Au(001) top electrode / P4mm PbTiO3(001) / SrO-terminated SrRuO3(001) bottom electrode stack under short-circuit conditions, 17 cation planes thick, ending in TiO2, cubic perovskite SrRuO3 and fcc Au strained to fit the film, abrupt single-domain model, polarized away from the top interface, reached by spontaneous reversal from the opposite polarity, planes counted from the interface that the polarization points away from; r2SCAN+rVV10 (remark: not checked against measurements; the top electrode is strained by up to 5.7%); LDOS at E_F (cation plane 13) 0.024 per eV per cation; LDOS at E_F (cation plane 14) 0.0016 per eV per cation; LDOS at E_F (cation plane 15) 0.21 per eV per cation; LDOS at E_F (cation plane 16) 0.0036 per eV per cation; LDOS at E_F (cation plane 17) 0.19 per eV per cation
shorted VN/BaTiO3/VN ferroelectric capacitor (tetragonal P4mm film, all layers (001)-oriented), 16 cation planes thick, ending in TiO2 below and BaO above, rock-salt VN strained to fit the film, abrupt single-domain model, polarized away from the top interface, planes counted from the interface that the polarization points away from; r2SCAN+rVV10 (remark: not checked against measurements); LDOS at E_F (cation plane 13) 0.0045 per eV per cation; LDOS at E_F (cation plane 14) 0.39 per eV per cation; LDOS at E_F (cation plane 15) 0.0068 per eV per cation; LDOS at E_F (cation plane 16) 0.26 per eV per cation